According to DFT-PBEsol, KNa2P (space group Fm-3m) has a CBM effective mass of 0.12 mₑ.